Simulation summary

Calculations on CsAlS₂ in C2/c, #15 with LDA yield a computed energy band gap of 3.10 eV.